{"compound": "Ca3PdIn3Ge2", "space_group": "P31m", "system": "As substituting for Ge, 1 in 6", "method": "hybrid DFT (HSE06)", "remark": "doubtful: the k-mesh, or the interpolation on it, may be too coarse", "density of states within about 0.4 eV of the Fermi energy [states/eV per atom]": 0.211}
{"compound": "tellurobismuthite (Bi2Te3)", "method": "hybrid DFT (HSE06)", "calculated minimum vertical band gap [eV]": 0.796, "measured": "smallest direct gap = 0.18 eV"}
{"compound": "Ca2SrZn9", "space_group": "No. 12", "system": "zinc-site magnesium (site 3 of 3), sublattice concentration 1/27", "method": "PET-OMat-S (machine-learned potential)", "substitutional energy [eV]": 0.22}
{"compound": "TiIrZnGa", "space_group": "F-43m", "method": "MACE-MPA-0 (machine-learned potential)", "remark": "without LO-TO splitting", "ω_max(Γ) [cm-1]": 225}
{"compound": "Au3Ag2", "space_group": "P4/m", "system": "(110) surface, 4.5 Å film", "method": "DFT (r2SCAN)", "E_vac − EF [eV]": 4.61}
{"compound": "Al4AsPSb2", "space_group": "No. 160", "system": "aluminum-site germanium (next to 1 As and 3 P), sublattice concentration 1/16", "method": "hybrid DFT (HSE06)", "remark": "doubtful", "net spin magnetization integrated over the cell [Bohr magnetons]": 0.483, "largest atomic spin magnetic moment [Bohr magnetons]": 0.082}
{"compound": "Ge4S3SnTe2(11-20) surface", "space_group": "No. 160", "system": "8.1 Å slab", "method": "DFT (PBEsol)", "calculated band-gap energy [eV]": 0.75}
{"compound": "L11 PtCu", "space_group": "R-3m", "system": "Fe substituting for Cu, 1 in 16", "method": "DFT (PBEsol)", "lattice constant a [angstrom]": 2.706, "lattice parameter c [angstrom]": 12.66, "mean dopant–neighbour distance over the 12 closest atoms [angstrom]": 2.666, "relative variation of the volume per atom [%]": 0.185}
{"compound": "CaLaAuZn", "space_group": "F-43m", "system": "Ag substituting for Au, 1 in 8", "method": "WC", "density of states within about 0.4 eV of the Fermi energy [states/eV per atom]": 0.687}
{"compound": "Hf3TaS7Se", "space_group": "P3m1", "system": "neutral S vacancy (site 4 of 7), 36-atom cell, from the pure elements", "method": "r2SCAN+D3(BJ)", "defect formation energy [eV]": 2.87}
{"compound": "MoTa3W2(110) surface", "space_group": "No. 123", "system": "6.8 Å slab", "method": "DFT (r2SCAN)", "density of states within about 0.2 eV of the Fermi energy [states/eV per atom]": 0.928}
{"compound": "BiSiTe3", "system": "bismuth-site lead in a sheet, sublattice concentration 1/6", "method": "DFT (r2SCAN)", "E_vac − EF [eV]": 5.42}
{"compound": "Ga2In3P5(100) surface", "space_group": "No. 119", "system": "8.0 Å slab", "method": "hybrid DFT (HSE06)", "mean NN distance [angstrom]": 2.434, "separation of the film's two opposite outermost atomic planes [angstrom]": 6.731, "shortest interatomic contact [angstrom]": 2.328}
{"compound": "Nb2SnTe6", "space_group": "No. 12", "method": "PET-OMAD-S (machine-learned potential)", "remark": "doubtful: it includes the strain energy of another functional's geometry", "formation enthalpy [eV/atom]": -0.33}
{"compound": "C3Hf6N2O", "space_group": "No. 12", "method": "SevenNet-0 (machine-learned potential)", "Hill shear modulus [GPa]": 106.9, "Young's modulus E in the Hill approximation [GPa]": 276.7, "Hill-averaged Poisson ratio": 0.294, "aggregate compressional wave velocity VP [km/s]": 5.289, "polycrystalline transverse sound velocity [km/s]": 2.858, "Debye temperature ΘD from the average sound velocity [K]": 412.9}
{"compound": "Al5CdGa5O16", "space_group": "No. 8", "system": "gallium-site tin (site 3 of 4), sublattice concentration 1/5", "method": "DFT (r2SCAN)", "lattice constant a [angstrom]": 10.31, "lattice constant b [angstrom]": 5.907, "lattice parameter c [angstrom]": 9.982, "mean dopant–neighbour distance over the 6 closest atoms [angstrom]": 2.093, "relative variation of the volume per atom [%]": 4.339}
{"compound": "As3Hg4K", "space_group": "No. 123", "method": "hybrid DFT (HSE06)", "remark": "doubtful: it includes the strain energy of another functional's geometry", "formation enthalpy [eV/atom]": -0.02}
{"compound": "AlPt", "system": "(110)-cut slab, ca. 9 Å thick, outermost aluminum exchanged for silicon", "method": "DFT (PBEsol)", "mean NN distance [angstrom]": 2.574, "vertical distance between the top and bottom atoms [angstrom]": 6.434, "substituent–host nearest-neighbor distance in the film [angstrom]": 2.593}
{"compound": "Al4Pt2TaTi", "space_group": "No. 25", "method": "DFT (PBEsol)", "density of states within about 0.4 eV of the Fermi energy [states/eV per atom]": 0.652}
{"compound": "AsAu2Cs4P", "space_group": "No. 38", "method": "DFT (r2SCAN)", "polycrystalline transverse sound velocity [km/s]": 1.014, "Debye temperature ΘD from the average sound velocity [K]": 102.6}
{"compound": "Au2BaMgZn", "system": "(100)-cut slab, thickness ≈ 9 Å", "method": "DFT (PBEsol)", "E_vac − EF [eV]": 3.41}
{"compound": "As5Ga4In", "space_group": "No. 8", "method": "DFT (r2SCAN)", "calculated minimum vertical band gap [eV]": 0.660, "measured": "Ga0.8In0.2As (alloy, F-43m): band gap = 1.13 eV (film, 300 K, direct; epitaxial single crystal on (100) GaAs, n = 1e17-1e18 cm-3, electroreflectance)"}
{"compound": "La3O6Zn", "space_group": "No. 36", "method": "mBEEF", "density of states within about 0.4 eV of the Fermi energy [states/eV per atom]": 0.914}
{"compound": "Pb4SSe3", "space_group": "No. 123", "system": "selenium-site arsenic (site 2 of 2), sublattice concentration 1/12", "method": "DFT (r2SCAN)", "substitutional energy [eV]": 1.75}
{"compound": "Co2FeRh(100) surface", "space_group": "No. 119", "system": "7.2 Å slab", "method": "DFT (PBEsol)", "surface energy σ [J m⁻²]": 2.72}
{"compound": "Pd2Si", "space_group": "P31m", "system": "Sn substituting for Si (site 2 of 2), 1 in 9", "method": "AM05", "density of states within about 0.4 eV of the Fermi energy [states/eV per atom]": 0.215}
{"compound": "Ba2BiO6Sc", "space_group": "No. 148", "method": "DFT (PBEsol)", "lattice constant a [angstrom]": 5.905, "lattice parameter c [angstrom]": 14.43}
{"compound": "NaBeSb", "space_group": "P63/mmc", "method": "DFT (PBEsol)", "formation enthalpy [eV/atom]": -0.16}
{"compound": "Nb3Ni", "space_group": "No. 223", "system": "nickel-site iron, sublattice concentration 1/8", "method": "rev-vdW-DF2", "remark": "doubtful: it includes the strain energy of another functional's geometry", "substitutional energy [eV]": 0.13}
{"compound": "FInSe", "space_group": "No. 12", "method": "PBEsol+D3(BJ)", "CBM effective mass [mₑ]": 0.24}
{"compound": "AlBaMgPd(11-20) surface", "space_group": "No. 160", "system": "11.2 Å slab", "method": "HSE12s", "calculated band-gap energy [eV]": 0.00}
{"compound": "As3GaIn4Sb2(010) surface", "space_group": "No. 8", "system": "4.4 Å slab", "method": "DFT (PBEsol)", "EA [eV]": 3.72}